ωB97X-D3(BJ) run on Co(CH₂CHCH₂)(CO)₃ + HN(CH₃)₂ → Co(N(CH₃)₂)(CO)₃ + CH₃CHCH₂ (protonolysis, gas phase) (remark: a ground state's spin is unsure) finished: newly formed Co–N bond distance in product 1 = 1.85 Å, Mayer bond order of the first product's new cobalt–nitrogen bond = 0.86, Hirshfeld partial charge on the Co atom of the first product = 0.07 e